compound	space group	case	method	non-dissociative CO₂ adsorption energy for structures optimised and evaluated with a machine-learning interatomic potential [eV]
TiPd4Zn3	P21/m	(001) surface	PET-MAD	-0.21